r²SCAN predicts that the (100) surface of MnIr2Co in I-4m2 (3.6 Å film) (remark: doubtful: it includes the strain energy of another functional's geometry) has a surface energy of 2.2 J/m².
GGA-PBEsol gives orthorhombic strontium silicide Sr<sub>2</sub>Si<sub>3</sub> in Cmcm a volume of 24 Å³ per atom.